compound & symmetry & system & theory & remark & result \\
\hline
TbNdNi2As2 & P6_3/mmc, no. 194 & - & PBE & - & cell volume per atom 19 Å³/atom \\
EuVO2S & P4/mmm, no. 123 & - & MACE-MPA-0 (machine-learned potential) & without LO-TO splitting & highest-frequency Γ mode without LO–TO splitting 427 1/cm \\
Gd3PtGe2 & Pnma, no. 62 & - & PBE+U & - & length of lattice vector a 11.78 Å; lattice parameter b 4.304 Å; lattice parameter c 11.56 Å \\
alpha-MgSO4 & - & uniaxial strain ∥ [010]: -0.75% & r2SCAN & - & average electron effective mass 0.49 m₀ \\
CaMg14Ta & P-6m2, no. 187 & - & rev-vdW-DF2 & - & electronic DOS in a window of about ±0.4 eV centered on the Fermi energy 0.593 states/eV per atom \\
ordered Ge1.5Si1.5N4 & R-3m, no. 166 & - & PBEsol & - & calculated bandgap 2.6 eV \\
NaFeSn2O6 & C2/c, no. 15 & ferromagnetically ordered & PBEsol & - & E_f -1.5 eV per atom \\
Li4MnFe3O8 & P-1, no. 2 & - & r2SCAN & - & magnetization M 0.1 μB/atom \\
Sn2HfGeAs4 & Cm, no. 8 & - & LDA+SOC & doubtful: it includes the strain energy of another functional's geometry & E_f 0.1 eV per atom \\
Mg2CdZnO4 & Pm, no. 6 & (001) biaxial strain, ε∥ = +1.6%, ε⊥ = 0 & PBEsol+D3 & - & calculated bandgap 1.2 eV \\
CuAlTe2 & P3m1, no. 156 & biaxial ε∥ = -0.5%, (0001) plane & LDA & - & cell volume per atom 26 Å³/atom \\
Zn3SeTe2 & I-4m2, no. 119 & - & Stillinger-Weber (force field) & - & cell volume per atom 26 Å³/atom \\
Pb2RuTaO6 & P4/mmm, no. 123 & uniaxial strain ∥ [001]: -1% & PBEsol & - & cell volume per atom 13 Å³/atom \\
AuCoSn2 & P3m1, no. 156 & biaxial ε∥ = +0.5%, (0001) plane & PBEsol & - & total energy per atom referenced to zero strain 0.309 meV atom⁻¹; average in-plane normal stress (+ tensile, − compressive) 0.680 GPa \\
CaCrCl5 & C2/c, no. 15 & - & PBEsol & doubtful & hole effective mass (harmonic mean over directions) 2.940 m₀ \\
W4S7Te & Cm & +1.6% uniaxial strain along [100], other dimensions held & PBE+D3(BJ) & - & nearest-neighbor distance averaged over all atoms 2.435 Å; distance from tellurium to the closest atom in its first coordination shell 2.708 Å; longest Te bond length in the first coordination shell 2.720 Å \\